## electron-impact cracking of LaOBr gas to LaBr⁺ + O + 2e⁻
ωB97M-V//ωB97X-D3(BJ) results
remark: not checked against measurements
thermodynamic threshold energy at 0 K: 13.29 eV

## gas-phase reaction e + TaI3 → TaI2 + I⁺ + 2e
ωB97M-V//ωB97X-D3(BJ) results
remark: not checked against measurements; includes a large, rough spin-orbit shift; a ground state's spin is unsure
thermodynamic threshold energy at 0 K: 13.63 eV

## gas-phase dissociative ionization e⁻ + Ta(iPr)Cl4 → Ta(iPr)Cl3⁺ (rearranged) + Cl + 2 e⁻
PBE0-D3(BJ)//ωB97X-D3(BJ) results
remark: not checked against measurements
thermodynamic threshold energy at 0 K: 10.34 eV

## MoH2⁻ + O dissociation channel of electron attachment to an isolated Mo(O)H2 molecule
r2SCAN-D4//ωB97X-D3(BJ) results
remark: not checked against measurements
thermodynamic threshold energy at 0 K: 5.48 eV

## gas-phase dissociative electron attachment e⁻ + MgH(OiPr) → Mg(OiPr)⁻ + H
PBE0-D3(BJ)//ωB97X-D3(BJ) results
remark: not checked against measurements
thermodynamic threshold energy at 0 K: 1.57 eV

## gas-phase reaction e + TaOF3 → TaF3 + O⁺ + 2e
CCSD(T)//ωB97X-D3(BJ) results
remark: not checked against measurements
thermodynamic threshold energy at 0 K: 21.44 eV

## gas-phase dissociative electron attachment e⁻ + Co(CO)2(NO)(CNMe) → Co(CO)(NO)(CNMe)⁻ + CO, CNMe: methyl isocyanide
B2GP-PLYP-D3(BJ)//ωB97X-D3(BJ) results
remark: not checked against measurements; the double hybrid and the other functionals disagree
thermodynamic threshold energy at 0 K: 1.21 eV

## gas-phase ion-pair dissociation e⁻ + CuH2 → CuH⁺ + H⁻ + e⁻
ωB97M-V//ωB97X-D3(BJ) results
remark: not checked against measurements
thermodynamic threshold energy at 0 K: 9.92 eV

## gas-phase dissociative ionization e⁻ + Hdmae → (CH3)2NCHCH2OH + H⁺ + 2 e⁻, parent molecule: 2-dimethylaminoethanol
PBE0-D3(BJ)//ωB97X-D3(BJ) results
thermodynamic threshold energy at 0 K: 17.34 eV

## gas-phase dissociative ionization e⁻ + NsBu2 → CH3CHNCH(CH3)CH2CH3⁺ + C2H5 + 2 e⁻, parent molecule: di-sec-butylaminyl radical
B2GP-PLYP-D3(BJ)//ωB97X-D3(BJ) results
remark: not checked against measurements
thermodynamic threshold energy at 0 K: 9.07 eV

## gas-phase reaction e + TeCl(NCO) → Te(NCO) + Cl⁺ + 2e
r2SCAN-D4//ωB97X-D3(BJ) results
remark: not checked against measurements
thermodynamic threshold energy at 0 K: 15.59 eV

## the gas-phase dissociative ionization e⁻ + SnH(SiH3) → SnH⁺ + SiH3 + 2 e⁻
ωB97M-V//ωB97X-D3(BJ) results
remark: not checked against measurements
thermodynamic threshold energy at 0 K: 9.46 eV

## the gas-phase dissociative ionization e⁻ + Me2S → CH3SCH2 + H⁺ + 2 e⁻, parent molecule: dimethyl sulfide
r2SCAN-D4//ωB97X-D3(BJ) results
remark: not checked against measurements
thermodynamic threshold energy at 0 K: 17.34 eV

## electron-impact cracking of MoH2Cl2 gas to MoHCl2⁺ + H + 2e⁻
CCSD(T)//ωB97X-D3(BJ) results
remark: not checked against measurements
thermodynamic threshold energy at 0 K: 11.23 eV

## the gas-phase dissociative ionization e⁻ + Ir(hfac)(CO)2 → Ir(hfac)(CO) + CO⁺ + 2 e⁻, hfac: hexafluoroacetylacetonato
PBE0-D3(BJ)//ωB97X-D3(BJ) results
remark: not checked against measurements
thermodynamic threshold energy at 0 K: 17.10 eV

## loss of Br⁻ from SeBr3 on gas-phase electron attachment to leave neutral SeBr2
r2SCAN-D4//ωB97X-D3(BJ) results
remark: not checked against measurements
thermodynamic threshold energy at 0 K: -2.20 eV

## the gas-phase ion-pair formation e⁻ + MnCl(CO)2 → Mn(CO)2⁺ + Cl⁻ + e⁻
ωB97M-V//ωB97X-D3(BJ) results
remark: not checked against measurements
thermodynamic threshold energy at 0 K: 7.09 eV

## gas-phase dissociative ionization e⁻ + InCl(NMe2)2 → In(NMe2)2⁺ + Cl + 2 e⁻
B2GP-PLYP-D3(BJ)//ωB97X-D3(BJ) results
remark: not checked against measurements; a ground state's spin is unsure
thermodynamic threshold energy at 0 K: 10.31 eV

## gas-phase dissociative electron attachment e⁻ + c-C4H3F5 → C4H3F4⁻ (SMILES F[C]1CC(F)C1(F)F) + F, parent molecule: 1,1,2,2,3-pentafluorocyclobutane
PBE0-D3(BJ)//ωB97X-D3(BJ) results
remark: not checked against measurements
thermodynamic threshold energy at 0 K: 3.61 eV

## EI fragmentation MoO2(OH)2 + e⁻ → [OH]⁺ + MoO2(OH) + 2e⁻ (gas phase)
CCSD(T)//ωB97X-D3(BJ) results
remark: not checked against measurements; some of this molecule's thresholds have a large triples correction
thermodynamic threshold energy at 0 K: 17.53 eV

## the gas-phase dissociative electron attachment e⁻ + nBuOH → CH3CH2CH2CH2O⁻ + H, parent molecule: 1-butanol
ωB97M-V//ωB97X-D3(BJ) results
remark: not checked against measurements
thermodynamic threshold energy at 0 K: 2.68 eV

## gas-phase ion-pair dissociation e⁻ + SiClI3 → SiClI2⁺ + I⁻ + e⁻
ωB97M-V//ωB97X-D3(BJ) results
remark: not checked against measurements
thermodynamic threshold energy at 0 K: 7.30 eV

## MoOBr⁻ + O dissociation channel of electron attachment to an isolated MoO2Br molecule
PBE0-D3(BJ)//ωB97X-D3(BJ) results
remark: not checked against measurements; a ground state's spin is unsure
thermodynamic threshold energy at 0 K: 4.69 eV

## EI fragmentation NbH + e⁻ → H⁺ + Nb + 2e⁻ in the gas phase
r2SCAN-D4//ωB97X-D3(BJ) results
remark: not checked against measurements
thermodynamic threshold energy at 0 K: 16.21 eV

## the gas-phase dissociative ionization e⁻ + SnH3Me → SnH3 + CH3⁺ + 2 e⁻
PBE0-D3(BJ)//ωB97X-D3(BJ) results
remark: not checked against measurements
thermodynamic threshold energy at 0 K: 12.83 eV

## gas-phase dissociative electron attachment e⁻ + PCl2(OiPr) → PCl2⁻ + OiPr
ωB97M-V//ωB97X-D3(BJ) results
remark: not checked against measurements
thermodynamic threshold energy at 0 K: 2.24 eV

## the gas-phase ion-pair formation e⁻ + IrO2H → Ir(O)H⁺ + O⁻ + e⁻
ωB97M-V//ωB97X-D3(BJ) results
remark: not checked against measurements; unsure, as CCSD(T) disagrees
thermodynamic threshold energy at 0 K: 13.54 eV

## gas-phase dissociative electron attachment e⁻ + GeCl3(NHMe) → GeCl2(NHMe) + Cl⁻
PBE0-D3(BJ)//ωB97X-D3(BJ) results
remark: not checked against measurements
thermodynamic threshold energy at 0 K: 0.23 eV

## NbCl4⁻ + Cl dissociation channel of electron attachment to an isolated NbCl5 molecule
B2GP-PLYP-D3(BJ)//ωB97X-D3(BJ) results
remark: not checked against measurements
thermodynamic threshold energy at 0 K: 0.51 eV

## gas-phase dissociative ionization e⁻ + ScCl3(OMe2) → ScCl2(OMe2)⁺ + Cl + 2 e⁻
PBE0-D3(BJ)//ωB97X-D3(BJ) results
remark: not checked against measurements
thermodynamic threshold energy at 0 K: 11.16 eV

## gas-phase reaction e + MoSCl4 → MoCl4 + S⁺ + 2e
B2GP-PLYP-D3(BJ)//ωB97X-D3(BJ) results
remark: not checked against measurements
thermodynamic threshold energy at 0 K: 13.66 eV

## gas-phase ion-pair formation e⁻ + SiCl(OMe) → Si(OMe)⁺ + Cl⁻ + e⁻
r2SCAN-D4//ωB97X-D3(BJ) results
remark: not checked against measurements
thermodynamic threshold energy at 0 K: 7.43 eV